DFT results

monoclinic zirconium oxide, Ru_Zr center, charge +1, spin 3/2, about C1 symmetry, nucleus: O with 1 Ru at 1.93 Å and 2 Zr at 2.12 Å, 1.93 Å from the atom with the most spin by r2SCAN on HSE06 geometries (remark: in a test radical the isotropic part was over 25% off the all-electron value) -> a_iso(¹⁷O) -5.61 MHz, anisotropic part b of the ¹⁷O hyperfine interaction (A∥ = a_iso + 2b) -4.16 MHz
the aqueous oxidation of the Si-C bond of Si(OSiH3)(OH)2-CH3 (a cluster model of a low-k organosilicate) by HO2⁻, 3 further explicit waters, etchant at 1 mol/L, multistep oxidation by LC-ωPBE-D3(BJ)/SMD//B3LYP-D4 (remark: this method missed its lab check; the change with temperature is unreliable) -> log10 of the per-bond transition state theory rate in s⁻¹ at 80 °C in 1 M etchant -10.8